{"formula": "CsCl-type RhBe", "xc": "r²SCAN + Boltzmann transport with electron-phonon scattering", "remark": "this method missed its lab check on Hall coefficients for a constant mean free path", "ordinary Hall effect (OHE) coefficient at 295 K (weak field, negative for electrons) [×10⁻¹⁰ m³/C]": 1.29, "phonon-limited μH(295 K) [cm2/V·s]": 22}
{"formula": "reaction SiHCl3(g) + e⁻ → SiHCl2(g) + Cl⁻(g)", "xc": "ωB97M-V//ωB97X-D3(BJ)", "remark": "not checked against measurements", "Eth (thermochemical, 0 K) [eV]": 1.20}
{"formula": "NP-LaPtSn", "case": "r2SCAN cell and atomic positions, with c > a > b", "xc": "r²SCAN + Boltzmann transport with a constant mean free path", "remark": "not checked against measurements", "relative resistivity change in a transverse magnetic field (orbital effect, averaged over three axes, B times mean free path of 100 T nm) [%]": 2.4, "relative resistivity change in a transverse magnetic field (orbital effect, averaged over three axes, B times mean free path of 1000 T nm) [%]": 51, "longitudinal orbital MR ratio [ρ(B) − ρ(0)]/ρ(0) at Bℓ = 100 T nm, three-axis mean [%]": 1.2, "longitudinal orbital MR ratio [ρ(B) − ρ(0)]/ρ(0) at Bℓ = 1000 T nm, three-axis mean [%]": 22}
{"formula": "alpha-quartz SiO2", "sg": "P3_221, #154", "case": "Cu at an interstitial site neighboring Si-site B, charge +1, spin 1/2, about C1 symmetry, nucleus: Si with 4 O at 1.58 to 1.65 Å, 2.78 Å from the atom with the most spin", "xc": "PBEsol on HSE06 geometries", "∫(ρ↑ − ρ↓) dV over the atom's Voronoi cell [electrons]": 0.001}